First-principles data

rev-vdW-DF2 run on R-stacked bilayer of trigonal prismatic WSe2 with the top-layer anions directly above the bottom-layer metal atoms, sites lettered from the bottom, anions in capitals, doped by two symmetric gates, carriers at 300 K, atoms held fixed, steps are vacuum above minus below, each extrapolated to the plane midway between the outermost atoms (remark: the same calculation in r2SCAN+rVV10 missed its lab check) finished: electrostatic potential step at ne = 3×10¹³ cm⁻² = -22.7 mV